Computed values

Al2O3 (amorphous, bare surface), reaction O-[C4H12NSi]* + MoO2Cl2 → O-MoOCl2(O[C4H12NSi])* at a full inhibitor layer of (dimethylamino)trimethylsilane (bound by SiMe3(NMe2) → SiC4H12N* + CH3*; 0.9 per nm²), 1.11 nm² cell, gas at 10 Pa
functional: transition-state theory on HSE06-D3(BJ)//r2SCAN+rVV10
remark: not checked against measurements; an unconfirmed saddle; one patch of a glass that a learned potential made; with estimated vibrations
log k (base 10, k in s⁻¹) for the surface reaction from the adsorbed state at 400 °C: -7.3

an isolated pair of neutral Ar and Cd atoms, lowest electronic state found, spin-unrestricted
functional: scalar-relativistic PBE0
remark: unlike r2SCAN's
twice the total spin projection (2S_z) at 0.4 Å: 2

a-Si3N4 with 4.3 NH2/nm² and 4.3 NH/nm², reaction N-H* + HfCp(NMe2)3 → N-Hf(C5H5)(NMe2)2* + HNMe2 (HfCp(NMe2)3 = (cyclopentadienyl)tris(dimethylamido)hafnium) at a full inhibitor layer of hexafluoroacetylacetone (enol) (bound by Hhfac + NH2* → C5HO2F6* + NH3; 1.7 per nm²), 1.16 nm² cell
functional: optB88-vdW//r2SCAN+rVV10
remark: not checked against measurements; its edge-sharing tetrahedra may be unusually reactive; one patch of a glass that a learned potential made; the separated products may be too high; the slab has a lower form
energy of the separated products relative to the separated reactants: 0.81 eV

gas-phase reaction SiEt2 → SiEt + Et
functional: a collision-limit estimate on CCSD(T)//PBE0-D3(BJ)
remark: not checked against measurements
log10 k∞ (s⁻¹), upper bound, 200 °C: -12.5
log10 k∞ (s⁻¹), upper bound, 300 °C: -6.8
log10 k∞ (s⁻¹), upper bound, 400 °C: -2.9

polar orthorhombic (Pca21) Hf0.5Zr0.5O2 with Sc on 6.25% of the cation sites and compensating vacancies on 1.56% of the O sites, (111) film at -3% biaxial strain, one quasi-random Hf15Zr15Sc2O63 cell, uniform polarization reversal through the tetragonal structure
functional: HSE06 on r2SCAN+rVV10 geometries
calculated bandgap energy (at the transition state): 5.42 eV

Ir (Fm-3m), lithium diffusion via vacancies, on Ir's site, paired with a vacancy of Ir
functional: DFT-r2SCAN
remark: not checked against measurements
Em (3D): 2.40 eV
highest transition-state energy among the impurity hops, referenced to the ground-state impurity–vacancy complex: 0.72 eV
impurity–vacancy binding energy (positive if attractive): -0.06 eV

Si vacancy close to the SiO2/4H-SiC interface, SiO2 covering both polar faces of the 4H-SiC, 3.8 Å into the 4H-SiC from interface 2, the C face, (000-1), of 4H-SiC against SiO2, at a site bonded to 4 C
functional: DFT-HSE06
remark: one site in one model; this method missed its lab check
position of the -1/-2 charge transition level relative to the valence-band maximum of 4H-SiC: 2.44 eV
thermodynamic charge-transition level ε(-1/-2) below the conduction-band minimum of 4H-SiC: 0.69 eV
thermodynamic charge-state transition energy (-1/-2) measured from the valence band top of amorphous SiO2: 4.85 eV
Ec − E(-1/-2), amorphous SiO2: 2.62 eV
position of the -2/-3 charge transition level relative to the valence-band maximum of 4H-SiC: 2.93 eV
thermodynamic charge-transition level ε(-2/-3) below the conduction-band minimum of 4H-SiC: 0.20 eV

RhF4 adsorbed on Si-terminated MnP-type RhSi(011) (axes b < a < c)
functional: rev-vdW-DF2
remark: this method missed its lab check
Ead (negative = bound): -5.87 eV
formation energy, ΔE_form, using solid Rh, HF gas and H2 gas as references: -0.83 eV

SiF2I(ads) → SiFI(ads) + F(ads) on Si-terminated C54-phase TiSi2(111)
functional: RPBE//rev-vdW-DF2
remark: not checked against measurements
reaction energy with each species adsorbed separately: 0.33 eV

generalized stacking fault at half of the 1/6[11-2] displacement on (111) in a random fcc Cu0.917Pd0.083 alloy, without segregation
functional: RPBE on r2SCAN geometries
remark: not checked against measurements
generalized stacking fault energy (GSFE): 151 mJ/m²

O penetration into CoSi(100) (Co/Si termination), 1.3 O atoms/nm², from its most stable site up to 2.15 Å deep to that 2.15 to 4.3 Å deep
functional: r2SCAN+rVV10 on rescaled rev-vdW-DF2 geometries
remark: not checked against measurements; the slab may have a lower magnetic state; a lower route may have been missed
overall barrier height excluding zero-point energy: 1.63 eV

polar orthorhombic (Pca21) HfO2 with Al on 6.25% of the cation sites and compensating vacancies on 1.56% of the O sites, (111) film at +1% biaxial strain, one quasi-random Hf30Al2O63 cell, single domain, axis 1 the long one and 3 along the polarization as counted from fluorite
functional: r2SCAN+rVV10
clamped-ion piezoelectric constant e33: 0.54 C/m²
internal-strain part of the piezoelectric stress constant e33: -1.88 C/m²
clamped-ion elastic stiffness C33: 452 GPa

H–Si(111) (one Si–H bond per top-layer atom), C atom (in C3H9Si; bonded to 3 H and Si; one of 3 alike) of the adsorbed product of the step Si-H* + SiMe3(NMe2) → Si-SiMe3* + HNMe2, coverage 0.87 per nm²
functional: r2SCAN+rVV10
remark: the product may have lower forms
internuclear distance of the carbon-hydrogen bond: 1.09 Å
internuclear distance of the carbon-silicon bond: 1.87 Å
vertical offset Δz from the highest non-H atom of the pre-adsorption surface: 3.2 Å

an extra Mo atom in hydrogenated amorphous silicon carbonitride (SiCN:H) with 39% H, mean over cells' lowest sites
functional: r2SCAN+rVV10 on r2SCAN geometries
remark: not checked against measurements; the glass is a bond-switching model; inside a band
charge-state transition level (3+/2+) referenced to the VBM: -0.48 eV

4H-SiC, S_C, 4H polytype, hexagonal (h) C site, charge +2, no free-carrier scattering, 1e20 defects/cm³, averaged over directions
functional: HSE06 (partly with r2SCAN force constants) + T-matrix and Boltzmann transport
remark: the same calculation in r2SCAN missed its lab check on dopants that give free carriers; the defect's scattering is probably a little low
reduction in lattice thermal conductivity at 300 K: 36 %
increase in inverse thermal conductivity at 300 K: 1.2 m K/kW

otherwise clean Si(001)-(2×1) with a Ge top layer, reaction PHC(CH3)3* → PC(CH3)3* + H* (decomposition of an adsorbed fragment; the group's H moves to a surface Ge atom that is three or more bonds from its site, and its P atom bonds to a surface Ge atom that is two bonds from its site) at the two atoms of one dimer (Ge-PHC(CH3)3 and Ge-H), 2.36 nm² cell
functional: rev-vdW-DF2//r2SCAN+rVV10
remark: r2SCAN+rVV10 missed its lab check on barriers
ΔE‡: 1.29 eV
reverse activation energy: 1.01 eV

BaPdSn3 (I4mm), r2SCAN structure
functional: r2SCAN + spin-orbit coupling + Boltzmann transport with a constant mean free path
remark: the same calculation in r2SCAN missed its lab check
single-band carrier concentration at 295 K from the absolute value of the mean RH: 12.4 ×10²² cm⁻³
μH(295 K) per nm of mean free path: 0.245 cm²/(V s)

amorphous In-Ga-Zn oxide (In:Ga:Zn = 1:1:4), H atom (of a hydroxyl; nearest O at 0.976 and 1.95 Å; its O has Ga at 1.89 Å (which has 4 O), Zn at 2.05 Å (3 O), Zn at 2.26 Å (5 O)) at interstitial H (charge -1; as a hydroxyl; nearest metals Zn at 2.4 Å, Zn at 2.5 Å, Ga at 2.5 Å, Ga at 2.8 Å and In at 3.2 Å)
functional: DFT-r2SCAN
remark: such values missed their lab check, which had only other elements; a learned potential made the glass; it may ionize in a larger cell; metals trap two of the electrons, and in HSE06 such forms are almost never as stable as charge +1; includes a lasting rearrangement of the glass
electric quadrupole coupling constant C_Q of the ²H nucleus: 0.264 MHz
asymmetry parameter of the nuclear quadrupole interaction: 0.01

non-crystalline In–Ga–Zn oxide with [In]:[Ga]:[Zn] = 3:1:2, Ga atom (bonded to 4 O; 3.58 Å from the defect) at an O vacancy (charge +2; the missing O was bonded to 1 In and 2 Zn; nearest metals Zn at 2.2 Å, In at 2.6 Å, Zn at 2.9 Å, Zn at 3.2 Å and In at 3.2 Å)
functional: DFT-r2SCAN
remark: such values missed their lab check; a learned potential made the glass
⁷¹Ga quadrupolar coupling constant C_Q: -12.6 MHz
asymmetry parameter of the nuclear quadrupole interaction: 0.65

SiO2(101) surface (α-cristobalite) bearing 4.9 OH/nm² as single silanols, reaction O-H* + B2H6 → O-B2H5* + H2 (first ligand exchange), 1.63 nm² cell
functional: transition-state theory on ωB97M-V//r2SCAN+rVV10
remark: r2SCAN+rVV10 missed its lab check on barriers; a lower path may exist; other bonds change too
lg(k/s⁻¹), adsorbed state → TS, at 300 °C: 3.1
lg(k/s⁻¹), adsorbed state → TS, at 400 °C: 4.3

gaseous AlH2Br, name: bromodihydridoaluminium
functional: CCSD(T)//ωB97X-D3(BJ)
remark: not checked against measurements
vertical electron affinity EA_v: 0.16 eV
adiabatic EA: 0.72 eV
anion vertical detachment energy: 1.60 eV

dissociative electron attachment to gas-phase C2H5Br yielding Br⁻ and C2H5, parent molecule: bromoethane
functional: PBE0-D3(BJ)//ωB97X-D3(BJ)
remark: not checked against measurements
thermochemical threshold Eth(0 K): -0.33 eV

CuAu-ordered GaAlAs2 (P-4m2), interstitial B, an ordered alloy
functional: DFT-r2SCAN
Bader charge of the B atom in charge state +1: 0.02 e
Bader charge of the B atom in charge state -1: -0.36 e

monoclinic HfO2 (P21/c), Li on Hf's site, net spin 0 μB at charge -1 and 1 μB at charge -2, in a metastable form at charge -2
functional: DD-r2SCAN
remark: one charge is never the lowest (negative U); one vibration describes it poorly; such values missed their lab check
effective phonon energy ħΩ in charge state -1, along the -1/-2 configuration coordinate: 92 meV
Huang–Rhys factor for lattice relaxation after the charge-state change -1 → -2, evaluated in charge state -2: 110
effective phonon energy ħΩ in charge state -2, along the -1/-2 configuration coordinate: 36 meV